Calculated properties

According to r2SCAN meta-GGA, NbTi₄Ge₃ (I4/mcm) has a single-crystal elastic constant C11 of 304 GPa, a single-crystal elastic constant C12 of 97.5 GPa, a single-crystal elastic constant C13 of 77.0 GPa, a single-crystal elastic constant C33 of 232 GPa, a single-crystal elastic constant C44 of 46.0 GPa and a single-crystal elastic constant C66 of 111 GPa.
According to r2SCAN meta-GGA, GaAu₄Cu₅ (P1̄) has a theoretical electronic band gap Eg with SOC included of 0.00 eV.
At the HSE06 hybrid DFT level, EuMnOSe (Cmc21) shows a theoretical Eg (direct) of 1.86 eV.
At the r2SCAN meta-GGA level, TiAl₄La₄SrO₁₅ (Cmmm) shows a Vzz(Sr) of -0.036 ×10²¹ V/m², a quadrupole asymmetry parameter for strontium of 0.60, an absolute value of eQV_zz/h at the strontium nucleus of 0.266 MHz, a highest NQR transition frequency for Sr of 0.043 MHz, a Vzz(Ti) of 1.26 ×10²¹ V/m² and a quadrupole asymmetry parameter for titanium of 0.18.
At the r2SCAN meta-GGA level, Sc8Ge3PSe4 (R-3m) shows a K0 of 84 GPa.
According to r2SCAN meta-GGA, SnAuMgLi (F4̄3m) has a D(EF) with spin-orbit interaction of 0.13 per eV per atom.
According to r2SCAN meta-GGA, Hg₂AgPd₃ (Cmmm) has a D(EF) with spin-orbit interaction of 0.23 per eV per atom.
According to r2SCAN+rVV10, CaCd(OH)2Cl2 (P3m1) has a shear modulus μ of 20.3 GPa, an elastic modulus of 53.8 GPa, a Poisson coefficient of 0.32, a ρ of 3.54 g/cm³, a bulk modulus of 48.3 GPa and an elastic anisotropy index Aᵁ of 0.35.